Computed values

Task: estimate the DFT (LDA) result for a neutral Sr vacancy in Sr₂BN₂Br (space group R-3m, No. 166) (24-site supercell, all Δμ = 0 relative to the elemental phases) (remark: doubtful: it includes the strain energy of another functional's geometry).
Answer: ΔE_f 7.06 eV

Task: estimate the DFT-PBE result for a neutral C-on-N antisite in HfWCN (space group P3m1, No. 156) (36-site supercell, all Δμ = 0 relative to the elemental phases).
Answer: ΔE_f 1.65 eV

Q: What does PBE+D3(BJ) give for a neutral Te vacancy (site 2 of 2) in ordered W₀.₅Mo₀.₅S₁.₅Te₀.₅ (space group P3m1, No. 156) (36-site supercell, all Δμ = 0 relative to the elemental phases)?
A: The ΔE_f is 1.61 eV.

Q: What does DFT-PBEsol give for a neutral N interstitial in Mo2GaC MAX phase (space group P63/mmc) (32-atom cell, from the pure elements)?
A: The ΔE_f is 0.07 eV.

Q: What does DFT-PBE give for a neutral Ga vacancy in InGaO₃ (space group R-3, No. 148) (40-site supercell, all Δμ = 0 relative to the elemental phases)?
A: The ΔE_f is 9.03 eV.

Q: What does PET-MAD-S 1.6 (machine-learned potential) give for a neutral Si vacancy (site 4 of 4) in Ge₂Si (space group P3m1, No. 156) (Si-rich environment, 36 atoms per supercell)?
A: The ΔE_f is 2.71 eV.

Q: What does DFT-PBE give for a neutral Si vacancy (site 2 of 2) in ordered Cd₀.₅Zn₀.₅SiO₃ (space group R3, No. 146) (40-site supercell, all Δμ = 0 relative to the elemental phases) (remark: doubtful: it includes the strain energy of another functional's geometry)?
A: The ΔE_f is 13.01 eV.

Task: estimate the r²SCAN+rVV10 result for a neutral Sb-on-Se antisite (site 5 of 7) in GeBi₃SbSe₇ (space group P3m1, No. 156) (36-site supercell, all Δμ = 0 relative to the elemental phases).
Answer: ΔE_f 1.68 eV

Q: What does PET-MAD-S 1.6 (machine-learned potential) give for a neutral Ga vacancy (site 2 of 3) in ordered Ga₁.₅Al₀.₅AsBi (space group P3m1, No. 156) (32-site supercell, all Δμ = 0 relative to the elemental phases)?
A: The ΔE_f is 1.98 eV.

Q: What does DFT-r2SCAN give for a neutral In vacancy in ordered YSc₀.₅In₀.₅N₂ (space group I4/mmm, No. 139) (32-site supercell, all Δμ = 0 relative to the elemental phases) (remark: doubtful: it includes the strain energy of another functional's geometry)?
A: The ΔE_f is 4.44 eV.

Task: estimate the SevenNet-l3i5 (machine-learned potential) result for a neutral Si vacancy (site 8 of 8) in GeSi8C3 (space group P3m1) (36-atom cell, from the pure elements) (remark: doubtful: it relaxed to a cell whose proportions differ from the given one's by over 8%).
Answer: ΔE_f -0.18 eV

Q: What does r²SCAN+D3(BJ) give for a neutral Se-on-Te antisite in ordered W₀.₅Mo₀.₅Se₁.₅Te₀.₅ (space group P3m1, No. 156) (24-site supercell, all Δμ = 0 relative to the elemental phases)?
A: The ΔE_f is -0.84 eV.

Task: estimate the DFT-PBEsol result for a neutral Sb-on-Se antisite (next to 1 Bi and 5 Sb) in a sheet of BiSb3Se2Te4 (20-atom cell, from the pure elements) (remark: doubtful).
Answer: ΔE_f 1.46 eV

Task: estimate the PBE+D3 result for a neutral Cd vacancy in H₂CdO₂ (space group P-3m1, No. 164) (30-site supercell, all Δμ = 0 relative to the elemental phases) (remark: doubtful: it includes the strain energy of another functional's geometry).
Answer: ΔE_f 5.71 eV

Q: What does PET-OMat-S (machine-learned potential) give for a neutral S vacancy (site 2 of 3) in ordered CuS₀.₅Se₀.₅ (space group P3m1, No. 156) (36-site supercell, all Δμ = 0 relative to the elemental phases)?
A: The ΔE_f is 1.21 eV.

Task: estimate the DFT-PBEsol result for a neutral Al-on-In antisite in InAlSb2 (space group P3m1) (36-atom cell, from the pure elements).
Answer: ΔE_f -0.13 eV